| compound | space group | case | theory | remark | result |
|---|---|---|---|---|---|
| KBiP2S6 | P21 | holes | r2SCAN with spin–orbit coupling | - | Seebeck coefficient at room temperature and a carrier concentration of 1e+18 cm⁻³ 590 μV/K; Seebeck coefficient at room temperature and a carrier concentration of 1e+19 cm⁻³ 392 μV/K; Seebeck coefficient at room temperature and a carrier concentration of 1e+20 cm⁻³ 205 μV/K; Seebeck coefficient at room temperature and a carrier concentration of 1e+21 cm⁻³ 70 μV/K |
| CH$_{4}$LiO$_{3}$P | P2$_{1}$/c, No. 14 | conduction electrons | r2SCAN with spin–orbit coupling | - | Seebeck coefficient at room temperature and a carrier concentration of 1e+18 cm⁻³ -431 μV/K; Seebeck coefficient at room temperature and a carrier concentration of 1e+19 cm⁻³ -238 μV/K; Seebeck coefficient at room temperature and a carrier concentration of 1e+20 cm⁻³ -82 μV/K |
| Ba2SrBN3 | P4/mmm | electrons | HSE06 with spin–orbit coupling | - | Seebeck coefficient at room temperature and a carrier concentration of 1e+18 cm⁻³ -410 μV/K; Seebeck coefficient at room temperature and a carrier concentration of 1e+19 cm⁻³ -219 μV/K; Seebeck coefficient at room temperature and a carrier concentration of 1e+20 cm⁻³ -72 μV/K; Seebeck coefficient at room temperature and a carrier concentration of 1e+21 cm⁻³ -45 μV/K |
| Ba$_{3}$O$_{4}$Sr | Cmmm, No. 65 | holes | HSE06 with spin–orbit coupling | - | Seebeck coefficient at room temperature and a carrier concentration of 1e+18 cm⁻³ 576 μV/K; Seebeck coefficient at room temperature and a carrier concentration of 1e+19 cm⁻³ 380 μV/K; Seebeck coefficient at room temperature and a carrier concentration of 1e+20 cm⁻³ 203 μV/K; Seebeck coefficient at room temperature and a carrier concentration of 1e+21 cm⁻³ 82 μV/K |
| BiGaSe$_{3}$ | Ama2, No. 40 | holes | r2SCAN with spin–orbit coupling | The undoped crystal's own electrons and holes change the coefficient by 10 μV/K or more up to 10¹⁸ per cm³ at 900 K, and the second set's often at heavier doping and lower temperature too. Those values hang on the gap, and on giving electrons and holes the same relaxation time. r2SCAN usually makes a gap too narrow. HSE06 gives these bands a gap of 1.48 eV | Seebeck coefficient at room temperature and a carrier concentration of 1e+18 cm⁻³ 579 μV/K; Seebeck coefficient at room temperature and a carrier concentration of 1e+19 cm⁻³ 384 μV/K; Seebeck coefficient at room temperature and a carrier concentration of 1e+20 cm⁻³ 213 μV/K; Seebeck coefficient at room temperature and a carrier concentration of 1e+21 cm⁻³ 78 μV/K |
| Er$_{2}$Ge$_{2}$Mg | P4/mbm, No. 127 | holes | r2SCAN with spin–orbit coupling | The undoped crystal's own electrons and holes change the coefficient by 10 μV/K or more up to 10²¹ per cm³ at 300 K, up to 10²¹ at 600 K and up to 10²¹ at 900 K, and the second set's often at heavier doping and lower temperature too. Those values hang on the overlap, and on giving electrons and holes the same relaxation time. r2SCAN can close a real gap. In the DFT code and without spin-orbit coupling, HSE06 gives these bands no gap | Seebeck coefficient at room temperature and a carrier concentration of 1e+18 cm⁻³ 2 μV/K; Seebeck coefficient at room temperature and a carrier concentration of 1e+19 cm⁻³ 2 μV/K; Seebeck coefficient at room temperature and a carrier concentration of 1e+20 cm⁻³ 2 μV/K; Seebeck coefficient at room temperature and a carrier concentration of 1e+21 cm⁻³ 2 μV/K |
| Ca$_{2}$MgMoO$_{6}$ | P2$_{1}$/c, No. 14 | conduction electrons | r2SCAN with spin–orbit coupling | - | Seebeck coefficient at room temperature and a carrier concentration of 1e+18 cm⁻³ -621 μV/K; Seebeck coefficient at room temperature and a carrier concentration of 1e+19 cm⁻³ -425 μV/K; Seebeck coefficient at room temperature and a carrier concentration of 1e+20 cm⁻³ -248 μV/K; Seebeck coefficient at room temperature and a carrier concentration of 1e+21 cm⁻³ -120 μV/K |
| YInS2 | R3m | holes | r2SCAN with spin–orbit coupling | - | Seebeck coefficient at room temperature and a carrier concentration of 1e+18 cm⁻³ 374 μV/K; Seebeck coefficient at room temperature and a carrier concentration of 1e+19 cm⁻³ 186 μV/K; Seebeck coefficient at room temperature and a carrier concentration of 1e+20 cm⁻³ 56 μV/K |
| RhSb$_{3}$ | Im$\bar{3}$, No. 204 | holes | r2SCAN with spin–orbit coupling | The undoped crystal's own electrons and holes change the coefficient by 10 μV/K or more up to 10¹⁸ per cm³ at 300 K, up to 10¹⁹ at 600 K and up to 10¹⁹ at 900 K, and the second set's often at heavier doping and lower temperature too. Those values hang on the gap, and on giving electrons and holes the same relaxation time. HSE06 gives these bands a gap of 0.09 eV | Seebeck coefficient at room temperature and a carrier concentration of 1e+18 cm⁻³ 73 μV/K; Seebeck coefficient at room temperature and a carrier concentration of 1e+19 cm⁻³ 62 μV/K; Seebeck coefficient at room temperature and a carrier concentration of 1e+20 cm⁻³ 26 μV/K |
| BaZrN2 | P4/nmm | holes | r2SCAN with spin–orbit coupling | - | Seebeck coefficient at room temperature and a carrier concentration of 1e+18 cm⁻³ 499 μV/K; Seebeck coefficient at room temperature and a carrier concentration of 1e+19 cm⁻³ 306 μV/K; Seebeck coefficient at room temperature and a carrier concentration of 1e+20 cm⁻³ 153 μV/K; Seebeck coefficient at room temperature and a carrier concentration of 1e+21 cm⁻³ 87 μV/K |
| ClErH$_{2}$O$_{2}$ | P2$_{1}$/m, No. 11 | conduction electrons | r2SCAN with spin–orbit coupling | - | Seebeck coefficient at room temperature and a carrier concentration of 1e+18 cm⁻³ -499 μV/K; Seebeck coefficient at room temperature and a carrier concentration of 1e+19 cm⁻³ -303 μV/K; Seebeck coefficient at room temperature and a carrier concentration of 1e+20 cm⁻³ -129 μV/K; Seebeck coefficient at room temperature and a carrier concentration of 1e+21 cm⁻³ -40 μV/K |
| WTe2 | P-6m2 | holes | r2SCAN with spin–orbit coupling | The undoped crystal's own electrons and holes change the coefficient by 10 μV/K or more up to 10¹⁹ per cm³ at 900 K, and the second set's often at heavier doping and lower temperature too. Those values hang on the gap, and on giving electrons and holes the same relaxation time. r2SCAN usually makes a gap too narrow. HSE06 gives these bands a gap of 0.97 eV | Seebeck coefficient at room temperature and a carrier concentration of 1e+18 cm⁻³ 465 μV/K; Seebeck coefficient at room temperature and a carrier concentration of 1e+19 cm⁻³ 274 μV/K; Seebeck coefficient at room temperature and a carrier concentration of 1e+20 cm⁻³ 110 μV/K; Seebeck coefficient at room temperature and a carrier concentration of 1e+21 cm⁻³ 28 μV/K |
| M′-type O$_{4}$SmTa | - | conduction electrons | r2SCAN with spin–orbit coupling | - | Seebeck coefficient at room temperature and a carrier concentration of 1e+18 cm⁻³ -617 μV/K; Seebeck coefficient at room temperature and a carrier concentration of 1e+19 cm⁻³ -419 μV/K; Seebeck coefficient at room temperature and a carrier concentration of 1e+20 cm⁻³ -227 μV/K; Seebeck coefficient at room temperature and a carrier concentration of 1e+21 cm⁻³ -71 μV/K |
| AlF$_{5}$K$_{2}$ | P4/mmm, No. 123 | conduction electrons | r2SCAN with spin–orbit coupling | - | Seebeck coefficient at room temperature and a carrier concentration of 1e+18 cm⁻³ -437 μV/K; Seebeck coefficient at room temperature and a carrier concentration of 1e+19 cm⁻³ -244 μV/K; Seebeck coefficient at room temperature and a carrier concentration of 1e+20 cm⁻³ -86 μV/K |
| O$_{5}$Sc$_{2}$Si | I4$_{1}$/amd, No. 141 | holes | HSE06 with spin–orbit coupling | - | Seebeck coefficient at room temperature and a carrier concentration of 1e+18 cm⁻³ 695 μV/K; Seebeck coefficient at room temperature and a carrier concentration of 1e+19 cm⁻³ 497 μV/K; Seebeck coefficient at room temperature and a carrier concentration of 1e+20 cm⁻³ 307 μV/K; Seebeck coefficient at room temperature and a carrier concentration of 1e+21 cm⁻³ 148 μV/K |
| Ca$_{2}$O$_{6}$RhTa | P2$_{1}$/c, No. 14 | conduction electrons | r2SCAN with spin–orbit coupling | - | Seebeck coefficient at room temperature and a carrier concentration of 1e+18 cm⁻³ -604 μV/K; Seebeck coefficient at room temperature and a carrier concentration of 1e+19 cm⁻³ -410 μV/K; Seebeck coefficient at room temperature and a carrier concentration of 1e+20 cm⁻³ -236 μV/K; Seebeck coefficient at room temperature and a carrier concentration of 1e+21 cm⁻³ -76 μV/K |